DFT results

Compound	Case	Method	Remark	Result
gas-phase reaction BiH2(iBu) → BiH3 + Me2C=CH2	-	PBE0-D3(BJ)	not checked against measurements	reaction enthalpy at 298 K 87.3 kJ mol⁻¹; reaction entropy at 298 K and 1 bar 148 J/(mol K)
rock salt ZnO with Mg on 4.17% of the cation sites	stress-free, one quasi-random Zn46Mg2O48 cell	r²SCAN+rVV10	-	cell volume normalised by the number of cation sites 19.21 Å^3